Simulation summary

We ran r2SCAN on a film, in (100) orientation, of CaMgPd (about 14 Å thick, with In for the outermost Mg) (remark: doubtful) and found that its density of states within about 0.2 eV of the Fermi energy is 0.401 states/eV per atom.
When an isolated sheet of monoclinic Mo2Se4Te2Zr (Cm) (2 layers) is calculated with r²SCAN+D3(BJ), the density of states within about 0.2 eV of the Fermi energy is 0.428 states/eV per atom.
When trigonal Hf3N4Sc2(10-10) surface (P-3m1) (11.0 Å film) is calculated with PBEsol, the density of states within about 0.2 eV of the Fermi energy is 0.520 states/eV per atom.
When perovskite CaFeO3(100) surface (Pnma) (10.5 Å film) is calculated with mBEEF, the density of states within about 0.2 eV of the Fermi energy is 0.100 states/eV per atom, the spin polarisation near the Fermi level is 87.88 % and the max. atomic spin moment ms is 3.409 μB.
We ran optB88-vdW on monoclinic Ni7Zn3(100) surface (C2/m) (12.4 Å film) and found that its density of states within about 0.2 eV of the Fermi energy is 1.075 states/eV per atom, its spin polarisation near the Fermi level is -38.64 % and its max. atomic spin moment ms is 0.421 μB.
We ran r2SCAN on trigonal GaIn2NSb2 (P3m1) and found that its density of states within about 0.2 eV of the Fermi energy is 0.178 states/eV per atom.
When tetragonal LaMnP2Ru(100) surface (I-4m2) (4.0 Å film) is calculated with r2SCAN, the density of states within about 0.2 eV of the Fermi energy is 0.379 states/eV per atom, the spin polarisation near the Fermi level is 43.75 % and the max. atomic spin moment ms is 2.716 μB.
We ran PBEsol on Ti2NbCo (P4/mmm) and found that its density of states within about 0.2 eV of the Fermi energy is 1.045 states/eV per atom, its avg. Fermi velocity vF is 2.916 10⁵ m/s, its Voigt–Reuss–Hill shear modulus is 41.19 GPa, its polycrystalline Young's modulus (Hill) is 114.1 GPa, its elastic stiffness constant C11 is 212.6 GPa and its elastic stiffness constant C12 is 174.0 GPa.
When tetragonal PdRhSc2(110) surface (P4/mmm) (11.3 Å film) is calculated with HSE06, the density of states within about 0.2 eV of the Fermi energy is 0.523 states/eV per atom.
We ran HSE06 on a film, in (101) orientation, of RhSn2 (about 11 Å thick) and found that its density of states within about 0.2 eV of the Fermi energy is 0.449 states/eV per atom.
We ran r2SCAN on tetragonal Mo3NbTa2(110) surface (P4/mmm) (6.8 Å film) (remark: doubtful) and found that its density of states within about 0.2 eV of the Fermi energy is 1.026 states/eV per atom.
We ran WC on tetragonal N4TaTi4(100) surface (I4/m) (13.3 Å film) and found that its density of states within about 0.2 eV of the Fermi energy is 0.497 states/eV per atom.